First-principles data

At the HSE12 level, the (010) surface of CaNbBi2O8 (Cmmm) (3.6 Å film) shows a vacuum work function of 5.5 eV.
At the PBEsol level, the (100) surface of VGe2 (I4/mmm) (4.9 Å film) shows a nearest-neighbor distance averaged over all atoms of 2.529 angstrom, a slab thickness between the outermost nuclei of 3.448 angstrom and a separation of the closest pair of atoms of 2.324 angstrom.